Simulation summary

formula  case  theory  shortest In–Mo interatomic distance involving the solute [Å]  q_Bader of the In solute [e]  Voronoi cell volume of the In solute [Å³]
In at the Σ13 (431)[-111] symmetric tilt grain boundary in bcc Mo  most stable site, one solute atom per 1.01 nm²  r2SCAN meta-GGA  2.79  0.04  18.9